Crystal	Symmetry	Functional	Result
Ti3SiO6	No. 129	r2SCAN+U	maximum magnetic moment on an individual atom 1.16 μB; saturation magnetisation μ_0M_s 0.00 T; min(E_non-FM) − E_FM -35 meV per magnetic atom
Co3Ni3C	P31m	GGA-PBEsol	elastic shear modulus 80 GPa; E-modulus 216 GPa